crystal & case & functional & remark & As 3d5/2 BE (vs. E_vac of the adsorbate-free surface, one-point calibration to experiment) [eV] \\
\hline
bare GaAs (110) substrate & surface As atom (bonded to 3 Ga, and to Si of the adsorbate; 0.3 Å below the adsorbate-free surface's top heavy atom) beside the adsorbed product of the step Si2Cl6 → SiCl3* + SiCl3* (SiCl3 = trichlorosilyl), surface coverage 0.74 nm⁻² & r2SCAN ΔSCF on r2SCAN+rVV10 geometries & its lab check passed, but had no case like this; its calibration, in a metal, may not carry over; the product may have lower forms & 46.43 \\